Simulation summary

r²SCAN+U+rVV10 run on NaAg₂MnBr₆ (R3, #146) finished: resistivity times mean free path along worst axis = 46.7 ×10⁻¹⁶ Ω m², spin polarisation of current = 19 %
r²SCAN run on Ti₅Pd₆Zn (Immm, #71) finished: resistivity times mean free path along worst axis = 21.5 ×10⁻¹⁶ Ω m²
r²SCAN+rVV10 run on C₁₀H₈BrS₈ (C2/c, #15) finished: resistivity times mean free path along worst axis = 567 ×10⁻¹⁶ Ω m²
r²SCAN run on Ta2CoAs (Amm2) finished: resistivity times mean free path along worst axis = 28.9 ×10⁻¹⁶ Ω m²
r²SCAN+rVV10 run on BaAg₂IrBr₈ (P1̄, #2) finished: resistivity times mean free path along worst axis = 152 ×10⁻¹⁶ Ω m²
r²SCAN run on VW₃Cr₂ (P4/mmm, #123) finished: resistivity times mean free path along worst axis = 9.41 ×10⁻¹⁶ Ω m²
r²SCAN run on Mn₃Au₅ (C2/m, #12) finished: resistivity times mean free path along worst axis = 20.5 ×10⁻¹⁶ Ω m²
r²SCAN run on ZrPd₈Zn₂ (C2/m, #12) finished: resistivity times mean free path along worst axis = 21.6 ×10⁻¹⁶ Ω m²
r²SCAN run on Mg₂Rh₂Al (P4/mbm, #127) finished: resistivity times mean free path along worst axis = 43.2 ×10⁻¹⁶ Ω m²
r²SCAN run on SrPt₆Au₆ (Immm, #71) finished: resistivity times mean free path along worst axis = 15.0 ×10⁻¹⁶ Ω m²
r²SCAN run on YAlSn (Cmcm, #63) finished: resistivity times mean free path along worst axis = 29.5 ×10⁻¹⁶ Ω m²
r²SCAN run on ScZr2AlN (P4/mmm) finished: resistivity times mean free path along worst axis = 15.8 ×10⁻¹⁶ Ω m²
r²SCAN run on Mg₃NbPt₁₂ (P4/mmm, #123) finished: resistivity times mean free path along worst axis = 19.5 ×10⁻¹⁶ Ω m²
r²SCAN run on Pd2Pt5Bi (Pbam) finished: resistivity times mean free path along worst axis = 14.4 ×10⁻¹⁶ Ω m²
r²SCAN run on Ca₂Pd₂Ga₃ (C2/m, #12) finished: resistivity times mean free path along worst axis = 26.7 ×10⁻¹⁶ Ω m²
r²SCAN run on Hf₅ZrZn₄ (P4/mmm, #123) finished: resistivity times mean free path along worst axis = 88.4 ×10⁻¹⁶ Ω m²
r²SCAN+rVV10 run on Ti₃Se₂S₄ (P3m1, #156) finished: resistivity times mean free path along worst axis = 565 ×10⁻¹⁶ Ω m²
r²SCAN run on Mn₃Co₄Ge (I4/mmm, #139) finished: resistivity times mean free path along worst axis = 17.4 ×10⁻¹⁶ Ω m², spin polarisation of current = 98 %
r²SCAN run on CaY₃Ni₁₄ (R3m, #160) finished: resistivity times mean free path along worst axis = 21.9 ×10⁻¹⁶ Ω m², spin polarisation of current = 23 %
r²SCAN run on Ca₂Rh₄SnSb₃ (P4̄m2, #115) finished: resistivity times mean free path along worst axis = 42.5 ×10⁻¹⁶ Ω m²
r²SCAN run on Sr₃Al₄ (Immm, #71) finished: resistivity times mean free path along worst axis = 48.5 ×10⁻¹⁶ Ω m²
r²SCAN run on Ti2Nb4Ga3C3 (C2/c) finished: resistivity times mean free path along worst axis = 28.1 ×10⁻¹⁶ Ω m²
r²SCAN run on Sc5MgAl6 (Immm) finished: resistivity times mean free path along worst axis = 34.0 ×10⁻¹⁶ Ω m²
r²SCAN run on BiSc₄N₂S (P6̄m2, #187) finished: resistivity times mean free path along worst axis = 52.0 ×10⁻¹⁶ Ω m²
r²SCAN run on Sc₃FeC₃ (Cmcm, #63) finished: resistivity times mean free path along worst axis = 51.9 ×10⁻¹⁶ Ω m²
r²SCAN run on MgRhIn₃ (Cmcm, #63) finished: resistivity times mean free path along worst axis = 16.6 ×10⁻¹⁶ Ω m²
r²SCAN run on CaIr2 (P63/mmc) finished: resistivity times mean free path along worst axis = 12.4 ×10⁻¹⁶ Ω m²
r²SCAN run on MgRh₂Ga (P4/mmm, #123) finished: resistivity times mean free path along worst axis = 15.3 ×10⁻¹⁶ Ω m²
r²SCAN run on Sr₃Mg₇Ag₂ (R3̄m, #166) finished: resistivity times mean free path along worst axis = 19.8 ×10⁻¹⁶ Ω m²
r²SCAN+rVV10 run on ReCl6 (R-3) finished: resistivity times mean free path along worst axis = 64.7 ×10⁻¹⁶ Ω m², spin polarisation of current = 100 %
r²SCAN run on Hf₃TiZn₂ (P4mm, #99) finished: resistivity times mean free path along worst axis = 23.9 ×10⁻¹⁶ Ω m²
r²SCAN+rVV10 run on BaRhBi₂ (Cmcm, #63) finished: resistivity times mean free path along worst axis = 49.5 ×10⁻¹⁶ Ω m²